DFT results

HSE06 run on 2H-aluminium nitride, substitutional B on the Al site complexed with substitutional Ca on the Al site (B_{Al}–Ca_{Al}) finished: (0/+1) CTL above the VBM = 0.49 eV, (0/+1) CTL below the CBM = 5.11 eV, (-1/0) CTL above the VBM = 1.55 eV, (-1/0) CTL below the CBM = 4.05 eV
HSE06 run on SnAg₂Se₃ [#44], substitutional F on the Se site (F_{Se}), 4d site at (0, 0.17, 0.25) finished: (0/+1) CTL above the VBM = 0.05 eV, (0/+1) CTL below the CBM = 0.06 eV